First-principles data

DFT-PBE run on MgZnO₂ (R3m, No. 160), (11-20) facet, 4.9 Å thick film finished: surface energy = 1.12 J/m2
DFT-PBE run on HgZnO2 (Cmmm), (110) surface, 6.1 Å film finished: surface energy = 0.24 J/m2